DFT results

[r2SCAN+rVV10] Cs2K5Au3 [Cmc21]: shear modulus = 4 GPa, Young's modulus = 10 GPa
[DFT-PBEsol] VPd [P4/mmm, tetragonal]: shear modulus = 108 GPa, Young's modulus = 279 GPa
[DFT (r2SCAN)] antiperovskite Yb₃SnO [Pm-3m, cubic]: shear modulus = 53 GPa, Young's modulus = 126 GPa
[r2SCAN+rVV10] PbCdTe₂ [R-3m, rhombohedral]: shear modulus = 21 GPa, Young's modulus = 56 GPa
[DFT (r2SCAN)] Cs₂Li₃GaO₄ [Ibam, orthorhombic]: shear modulus = 28 GPa, Young's modulus = 71 GPa
[DFT (r2SCAN)] Th6Mn23-type Zr₆Fe₂₃ [Fm-3m, cubic]: shear modulus = 65 GPa, Young's modulus = 170 GPa
[r2SCAN+rVV10] Ba₂PtGa [Amm2, orthorhombic]: shear modulus = 10 GPa, Young's modulus = 26 GPa
[r2SCAN+rVV10] Dy₄Te₃S₄ [C2/m, monoclinic]: shear modulus = 29 GPa, Young's modulus = 74 GPa
[DFT (r2SCAN)] Ba2TbSbO6 [Fm-3m]: shear modulus = 86 GPa, Young's modulus = 215 GPa
[DFT (r2SCAN)] Cu₂₄FeSn₄W₃S₃₂ [I-42m, tetragonal]: shear modulus = 26 GPa, Young's modulus = 71 GPa
[DFT (r2SCAN)] BaPd₄P₂ [Cmmm, orthorhombic]: shear modulus = 23 GPa, Young's modulus = 62 GPa
[DFT (r2SCAN)] V₃GaC₂ [P6₃/mmc, hexagonal]: shear modulus = 152 GPa, Young's modulus = 370 GPa
[DFT (r2SCAN)] SrNiSi₃ [I4mm, tetragonal]: shear modulus = 64 GPa, Young's modulus = 157 GPa
[r2SCAN+rVV10] Mg(BF₄)F [C2/c, monoclinic]: shear modulus = 27 GPa, Young's modulus = 66 GPa
[r2SCAN+rVV10] ZrWO₄ [P-1, triclinic]: shear modulus = 93 GPa, Young's modulus = 243 GPa
[r2SCAN+rVV10] Ag₂Al₂SeS₃ [C2, monoclinic]: shear modulus = 17 GPa, Young's modulus = 48 GPa
[r2SCAN+U] Ba₃CdCr₄(PO₄)₈ [P1, triclinic]: shear modulus = 42 GPa, Young's modulus = 101 GPa
[DFT (r2SCAN)] CrNi₆Zn [P4/mmm, tetragonal]: shear modulus = 94 GPa, Young's modulus = 243 GPa
[DFT (r2SCAN)] NaAuPb₂ [Cmcm, orthorhombic]: shear modulus = 8 GPa, Young's modulus = 23 GPa
[r2SCAN+rVV10] Zn₂SnGeAs₄ [I-4, tetragonal]: shear modulus = 39 GPa, Young's modulus = 99 GPa
[r2SCAN+rVV10] BaAl₂Te₂Se₂ [Cccm, orthorhombic]: shear modulus = 17 GPa, Young's modulus = 43 GPa
[DFT (r2SCAN)] Ca₃Ga₂P₄ [C2/c, monoclinic]: shear modulus = 37 GPa, Young's modulus = 92 GPa
[DFT (r2SCAN)] AgZn₃InS₅ [P2₁, monoclinic]: shear modulus = 25 GPa, Young's modulus = 68 GPa
[DFT (r2SCAN)] Rh₂InAl [P4/mmm, tetragonal]: shear modulus = 83 GPa, Young's modulus = 218 GPa